DFT results

Y5Co2Sb (Fmmm); DFT-r2SCAN; average QTAIM atomic volume of Y: 19.6 Å³; average QTAIM atomic volume of Co: 28.8 Å³; average QTAIM atomic volume of Sb: 42.6 Å³
Na3LiSe2 (P-4m2); r2SCAN + spin-orbit coupling; energy separation between the VBM and the split-off band: 0.34 eV; spin-splitting energy ΔE (VB): 0.00 meV; conduction-electron spin splitting: 0.00 meV